Simulation summary

Formula	Space group	System	Functional	Mean outward shift of the defect site's first shell of neighbours [Å]	Largest shift of a host atom [Å]
CuGaGe2O6	R3	neutral O vacancy (4-fold site), 40-atom cell	LDA	-0.204	0.757
ThTe2I2	C2/m	neutral Th vacancy, 30-atom cell	r2SCAN+D3(BJ)	-0.205	1.722
SnSi3Ge4	R3m	neutral Ge vacancy (site 4 of 4), 32-atom cell	PBE	-0.341	0.409
B4SbP3	P-43m	neutral P vacancy, 32-atom cell	PBE	0.171	0.232
Cd3S2Se	Cm, no. 8	neutral Se monovacancy (V_Se) (site 2 of 2), 36-atom cell	PBEsol	-0.340	0.702
FePt4Ni3	P-4m2	neutral Fe vacancy, 32-atom cell	LDA	-0.018	0.035
Ga2NP	R3m, no. 160	neutral Ga on the P site (Ga_P), 28-atom cell	PBE	0.054	0.152
WMoTe4	P-6m2	neutral Te vacancy (next to 3 W), 24-atom cell	rev-vdW-DF2	-0.197	0.244
Zr4GaAlC2	P-6m2, no. 187	neutral Al on the Ga site (Al_Ga), 32-atom cell	PBE	0.008	0.087
W2Mo2S7Te	P3m1, no. 156	neutral S monovacancy (V_S) (site 1 of 7), 36-atom cell	r2SCAN+D3(BJ)	0.005	0.095
Nb2CN	R-3m	neutral N vacancy, 28-atom cell	r2SCAN	0.020	0.069
Rb2PdAgF6	I4/mmm, no. 139	neutral F monovacancy (V_F), 30-atom cell	PBEsol	-0.196	0.260
AuInSe2	R3m	neutral Au-on-In antisite, 28-atom cell	PBEsol	-0.050	0.152
Pb3MgSe2Te2	R-3m, no. 166	neutral Pb on the Se site (Pb_Se), 32-atom cell	PBEsol	0.062	0.259
In2AlGaO6	R3, no. 146	neutral Ga monovacancy (V_Ga), 40-atom cell	PBE	0.211	0.262
Cd3ZnS3Se	P3m1, no. 156	neutral Se on the S site (Se_S) (site 2 of 3), 32-atom cell	PBE	0.078	0.109